First-principles data

Ga₂SiTe (No. 122); derived from AMSET without the carriers' screening of phonons (r²SCAN's bands fitted to HSE06's, with spin-orbit coupling), and from the phonons' Boltzmann equation (r²SCAN+rVV10); zT_max (n-type, 300 K, calculated κ_lat) 0.125
La₃CuO₆ (No. 10); derived from AMSET without the carriers' screening of phonons (r²SCAN's bands fitted to HSE06's, with spin-orbit coupling), and from the phonons' Boltzmann equation (r²SCAN+U); zT_max (n-type, 300 K, calculated κ_lat) 0.0133
Cd2Si2SbAs3 (C2); derived from AMSET without the carriers' screening of phonons (r²SCAN's bands fitted to HSE06's, with spin-orbit coupling), and from the phonons' Boltzmann equation (r²SCAN); zT_max (n-type, 300 K, calculated κ_lat) 0.0409
chalcopyrite CuAlTe₂; derived from AMSET without the carriers' screening of phonons (r²SCAN's bands fitted to HSE06's, with spin-orbit coupling), and from the phonons' Boltzmann equation (r²SCAN); zT_max (n-type, 300 K, calculated κ_lat) 0.0845
In₄Se₃S (No. 8), temperature: 300; derived from AMSET without the carriers' screening of phonons (r²SCAN's bands fitted to HSE06's, with spin-orbit coupling), and from the phonons' Boltzmann equation (r²SCAN+rVV10); zT_max (n-type, 300 K, calculated κ_lat) 0.015
PbLa2Te4 (C2/m); derived from AMSET without the carriers' screening of phonons (r²SCAN's bands fitted to HSE06's, with spin-orbit coupling), and from the phonons' Boltzmann equation (r²SCAN+rVV10); zT_max (n-type, 300 K, calculated κ_lat) 0.105
Mo₂TeSe₃ (No. 156); derived from AMSET without the carriers' screening of phonons (r²SCAN's bands fitted to HSE06's, with spin-orbit coupling), and from the phonons' Boltzmann equation (r²SCAN+rVV10); zT_max (n-type, 300 K, calculated κ_lat) 0.0343
Cu2ZnSiTe4 (I-4); derived from AMSET without the carriers' screening of phonons (r²SCAN's bands fitted to HSE06's, with spin-orbit coupling), and from the phonons' Boltzmann equation (r²SCAN+rVV10); zT_max (n-type, 300 K, calculated κ_lat) 0.0474